First-principles data

AgBC₄N₄ [P4̄3m, no. 215], hafnium-for-silver substitution, sublattice concentration 1/4 by HSE03 -> theoretical widest gap near the Fermi level 3.527 eV, net spin moment of the cell 1 μB, largest spin moment on one atom 0.420 μB
In₂Ga₄N₅As [P3, no. 143] by DD-r2SCANH -> theoretical widest gap near the Fermi level 1.943 eV, theoretical gap between filled and empty levels 1.943 eV
SnPt₂O₆, 2D sheet by sX-LDA -> theoretical widest gap near the Fermi level 3.414 eV, theoretical gap between filled and empty levels 3.414 eV
ScAgTe₂ [P4̄2₁m, no. 113], neutral tellurium-site vacancy, supercell of 32 atoms by GW (G₀W₀@PBEsol) -> theoretical widest gap near the Fermi level 1.204 eV, theoretical gap between filled and empty levels 1.204 eV
ordered AlSb₀.₇₅P₀.₂₅ [P4̄3m, no. 215], tellurium-for-antimony substitution, sublattice concentration 1/24 by HSE06 -> theoretical widest gap near the Fermi level 1.412 eV, theoretical gap between filled and empty levels 0.000 eV
Cs₂PdH₂ [I4/mmm, no. 139] by HSE06 -> theoretical widest gap near the Fermi level 2.024 eV, theoretical gap between filled and empty levels 2.024 eV
ordered HfS₀.₅Se₁.₅, antimony-for-selenium substitution (site 1 of 3) in a sheet, sublattice concentration 1/18 by HSE06 -> theoretical widest gap near the Fermi level 0.753 eV, theoretical gap between filled and empty levels 0.000 eV
BaMgSiS₄ [P2₁/m, no. 11] by PBEsol -> theoretical widest gap near the Fermi level 2.493 eV, theoretical gap between filled and empty levels 2.493 eV
ordered Mg₀.₅Zn₀.₅GaAlO₄ [Imm2, no. 44], neutral hydrogen interstitial defect, supercell of 28 atoms by HSE06 -> theoretical widest gap near the Fermi level 2.616 eV, theoretical gap between filled and empty levels 2.616 eV, net spin moment of the cell 1 μB, largest spin moment on one atom 0.340 μB
CuInCl₄ [I4̄, no. 82] by r²SCAN -> theoretical widest gap near the Fermi level 1.702 eV, theoretical gap between filled and empty levels 1.512 eV
Ga₁₃Pb₂Al₁₀N₂₅ [P1, no. 1], widely separated impurity pair by TASK -> theoretical widest gap near the Fermi level 2.023 eV, theoretical gap between filled and empty levels 0.630 eV
Mg₂Cd₄S₃Se₃ [P3m1, no. 156], tellurium-for-selenium substitution (next to 4 Cd), sublattice concentration 1/12 by HSE06 -> theoretical widest gap near the Fermi level 1.812 eV, theoretical gap between filled and empty levels 1.812 eV